Simulation summary

Crystal  Symmetry  Case  Method  Remark  Result
aqueous cleavage of the Si-Si bond of SiF-Si at a corner of a ten-atom cage cut from silicon and capped with H, as on a (111) face (a cluster model of silicon) by water (helped by H3PO4)  -  3 further explicit waters, etchant at 1 mol/L, associative path  LC-ωPBE-D3(BJ)/SMD//B3LYP-D4  this method missed its lab check; the change with temperature is unreliable  log10 of the pseudo-first-order Eyring rate constant per bond in s⁻¹ at 80 °C and 1 mol/L etchant -6.5; log10 of the pseudo-first-order Eyring rate constant per bond in s⁻¹ at 160 °C and 1 mol/L etchant -4.9
bare TiN(100) facet  -  reaction Ti(OiPr)4 → Ti(OiPr)3* + OiPr* (dissociative adsorption), 1.16 nm² cell  rev-vdW-DF2//r2SCAN+rVV10  not checked against measurements  adsorption energy before reaction (negative if bound) -3.79 eV
SiO₂(101) surface in the α-cristobalite phase with a silanol number of 4.9 OH/nm² (single silanols)  -  etch step (*NH)(*O)2SiF + HF(g) + H2O(g) → (*NH)(*O)SiF2 + *OH + H2O(g) (HF breaking the Si-O back bond, with H2O as the proton's relay; NH in place of one of the site's O neighbours), 1.63 nm² cell  transition-state theory on RPBE//r2SCAN+rVV10  r2SCAN+rVV10 missed its lab check on barriers; this method's largest rise lies between other states  common logarithm of the rate coefficient in s⁻¹ for crossing the barrier from the adsorbed state at 25 °C -14.6; common logarithm of the rate coefficient in s⁻¹ for crossing the barrier from the adsorbed state at 250 °C -3.5; common logarithm of the rate coefficient in s⁻¹ for crossing the barrier from the adsorbed state at 600 °C 2.5
SiH₃SiH₂ adsorbed on Ir(111) precovered with 2.5 Me-amd per nm²  -  1.61 nm² cell, Me-amd: N,N'-dimethylacetamidinate  rev-vdW-DF2  a bond is so stretched that an adsorbate may be little more than its pieces  shortest adsorbate-to-substrate Si–Ir bond distance 2.33 Å; shortest adsorbate-to-substrate H–Ir bond distance 1.63 Å; d_max(Si-H) within the adsorbate 1.51 Å; internal Si-Si bond length of the adsorbate 2.36 Å
Zr at the Σ27 (115) symmetric tilt grain boundary (tilt axis [11̄0]) in fcc Cu  -  one solute atom per 1.00 nm²  PBEsol  the same calculation in r2SCAN missed its lab check  solute segregation energy to the lowest-energy site from a substitutional site in bulk Cu (negative if bound) -0.91 eV
diffusion of the pair of substitutional Ru and a vacancy on Al sites along the Σ3 (111)[1-10] symmetric tilt grain boundary in CsCl-type RhAl  -  -  PBEsol  not checked against measurements; the defect's lowest form includes an antisite, and might come apart; a path might leave an antisite behind; not relaxed in its magnetic state; a lower path may exist  [11̄0] migration barrier 2.29 eV; [112̄] migration barrier 2.29 eV; lowest-direction migration energy relative to bulk -1.18 eV; migration barrier in the easiest direction minus the bulk's, plus the segregation energy -2.82 eV
cleavage of WCl₆* into WCl₅* + Cl* on a tetragonal WSi₂(112) slab terminated by Si and pre-covered by 4.8 CH₃ per nm²  -  1.24 nm² cell  harmonic transition-state theory on rev-vdW-DF2  this method missed its lab check on clean surfaces' barriers; includes a transfer of charge that depends on the cell, and is probably overstated; the barrier may be too high, as the path starts above the reactants' lowest state; the layer rearranges into a higher form than its reference, and a lower one may exist  log10 kf(200 °C) in s⁻¹ 5.3; log10 kf(300 °C) in s⁻¹ 6.6; log10 kf(400 °C) in s⁻¹ 7.5
gas-phase abstraction reaction between Ru(CH2CHCHCH2)(PhEt) and O yielding Ru(cyclo[C(CH₂CH₂)CHCHCHCHCH])(CH₂CHCHCH₂) plus OH  -  PhEt: ethylbenzene  r2SCAN-D4//ωB97X-D3(BJ) (ωB97X-V for some structures)  the same calculation in ωB97M-V missed its lab check on activation energies; the saddle lies below the separated products  activation enthalpy at 298 K relative to the separated reactants on the triplet surface -157.8 kJ mol⁻¹
tetragonal (P42/nmc) Hf₀.₅Zr₀.₅O₂ co-doped with 6.25 at.% Ba and 12.5 at.% Nb (cation basis)  -  stress-free, one quasi-random Hf13Zr13Nb4Ba2O64 cell  LDA  the same calculation in r2SCAN+rVV10 missed its lab check; the tetragonal cell is distorted, and is tetragonal only on average; the cell is held, and may deform if free  mean static relative permittivity at constant strain 32.3; lowest principal static dielectric constant at constant strain 20.2; intermediate principal value of the clamped static dielectric tensor 34.7; maximum principal value of the clamped static dielectric tensor (constant strain) 42.1
SiF4 adsorbed on Si-terminated MnP-type RhSi(011) (axes b < a < c) precovered with 15.2 Si per nm²  -  1.58 nm² cell  rev-vdW-DF2  -  Bader net charge Q_ads -0.05 e; adsorbate-induced work function change -0.03 eV; harmonic ν_max of the adsorbate 985 1/cm
gaseous PdCpH  -  name: (cyclopentadienyl)hydridopalladium  ωB97M-V//ωB97X-D3(BJ)  not checked against measurements; spin-contaminated; lacks the spin-orbit correction  vertical photodetachment energy of the anion 2.27 eV
amorphous Ga-Zn-O with Ga:Zn = 1:1  -  Ga atom (bonded to 4 O; to 5 O without the defect; 1.92 Å from the defect) at an O vacancy (charge +2; the missing O was bonded to 2 Ga and 2 Zn; nearest metals Ga at 1.9 Å, Zn at 2.2 Å, Zn at 2.3 Å, Ga at 3.3 Å and Zn at 3.6 Å)  LAK on r2SCAN geometries  such values missed their lab check; a learned potential made the glass; includes a lasting rearrangement of the glass  ⁷¹Ga C_Q -19.7 MHz
amorphous GeS2  -  one HF molecule, at one cell's lowest site, centred 3.04 Å from the nearest atom of the undisturbed glass, closest contacts H to S 2.14 Å and F to S 3.04 Å, at rest  r2SCAN+rVV10  a learned potential made the glass  QTAIM charge of the molecule -0.06 e; molecular bond length 0.954 Å; largest single-atom displacement of the glass network 0.07 Å; deformation energy of the glass 0.03 eV
product adduct Ta(N(CH₃)₂)4(OOH)···HN(CH₃)₂ of the gas-phase protolysis of Ta(N(CH₃)₂)5 by H₂O₂  -  singlet  r2SCAN-D4//ωB97X-D3(BJ)  not checked against measurements  H_rel (298 K, separated reactants as zero) -115.8 kJ mol⁻¹
amorphous-phase GeSe  -  reaction Ge-Ge + CH3OH → Ge-OCH3 + H-Ge of one molecule with one Ge-Ge bond, at one 2.55 Å bond picked for a low transition state, with the attacked Ge bonded to 1 Se and 3 Ge, and the leaving Ge to 3 Se and 1 Ge at angles of 110°, 110° and 127° to the bond  PBE0-D3(BJ) on r2SCAN+rVV10 geometries  the same calculation in r2SCAN+rVV10 missed its lab check on reaction energies; a learned potential made the glass; other bonds change too  ΔEr with respect to the isolated gas molecule and the empty glass host (exothermic if < 0) 0.87 eV
Pt₂Si (diplatinum silicide)  I4/mmm  unsupported 0.33-nm-thick nanosheet with (101) faces, made, 3 atomic layers, both faces Pt-terminated and cut 0.82 Å above the next Si layer, 300 K, current along [010]  RPBE on rescaled r2SCAN geometries  not checked against measurements  G_ball/W (ΔEF = -0.2 eV) 4.54 G₀/nm; G_ball/W (ΔEF = -0.1 eV) 4.66 G₀/nm; G_ball/W (ΔEF = +0.1 eV) 3.20 G₀/nm; G_ball/W (ΔEF = +0.2 eV) 2.56 G₀/nm